Calculations on Au on Si's site in β-Si3N4 in P63/m (charge 0, spin 1/2, about C1 symmetry, nucleus: N with 2 Si at 1.73 to 1.74 Å and 1 Au at 2.05 Å, 3.05 Å from the atom with the most spin) with DD-PBE0 on HSE06 geometries (remark: the ground state is unsure; the sign means little, as η is near 1) yield a quadrupolar coupling constant CQ for nitrogen-14 of 4.66 MHz.